First-principles data

Ru(0001), with a quarter layer of O in hcp hollows (2×2), Cr atom (bonded to 6 C, and to 3 Ru of the surface) of intact adsorbed Cr(CO)6, coverage 0.99 per nm²
functional: PBEsol ΔSCF on r²SCAN+rVV10 geometries
remark: its lab check passed, but had no case like this; its calibration, in a metal, may not carry over; at best metastable, as a reacted form is lower; less sure for a transition metal in a compound
Cr 2p3/2 BE (vs. E_F, one-point calibration to experiment): 574.49 eV